Within HSE06 on r2SCAN geometries, an O atom (bonded to 1 Ga and 2 Zn; 2.89 Å from the defect) at an O vacancy (charge 0; the missing O was bonded to 1 Ga and 2 Zn; nearest metals Ga at 1.5 Å, Zn at 1.7 Å, Zn at 1.9 Å, Ga at 2.7 Å and Ga at 2.7 Å) in amorphous InGaZnO4 (cooled at 270 K/ps) (remark: such values missed their lab check; a learned potential made the glass; includes a lasting rearrangement of the glass) is found to have a quadrupole coupling C_Q of ¹⁷O of 6.04 MHz.